formula & space group & system & method & remark & net magnetic moment [μB/atom] & lab value \\
\hline
vanadium(IV) oxide (VO$_{2}$) & Pbca & - & HSE12s & - & 0.33 & - \\
Eu$_{5}$Pd$_{2}$(001) surface & C2/c & 7.6 Å thin film & GGA-PBEsol & - & 5.12 & - \\
CoNi & P$\bar{3}$m1 & - & GGA-PBEsol & - & 1.14 & CoNi (Fm-3m): saturation moment per atom = 1.2 μB (extrapolated to 0 K and infinite field, magnetic induction) \\
PuBr3-type neodymium tribromide & - & - & rVV10 & - & 0.75 & - \\
AuCuNi$_{2}$(110) surface & P4mm & 3.8 Å thin film & r²SCAN & doubtful & 0.35 & - \\
Al$_{3}$CuTi$_{2}$ & P6$_{3}$/mmc & - & r2SCAN+D3(BJ) & - & 0.29 & - \\
CGaMnMo(11$\bar{2}$0) surface & P$\bar{3}$m1 & 4.4 Å thin film & HSE12 & - & 0.91 & - \\
AcCuF$_{6}$ & R$\bar{3}$m & - & HSE & - & 0.25 & - \\
CrIrTiZn(110) surface & F$\bar{4}$3m & 8.5 Å thin film & DFT-LDA & - & 0.65 & - \\
GeNiY$_{2}$ & - & slab cut parallel to the (010) plane, ≈8-Å-thick layer with the outermost Ni substituted by Fe, indices in the ordered crystal's lattice basis & HSE & - & 0.25 & - \\
Cu$_{2}$P$_{2}$U & P$\bar{3}$m1 & - & r²SCAN & - & 0.40 & - \\
CeGeTi & I4/mmm & - & HISS & - & 1.02 & - \\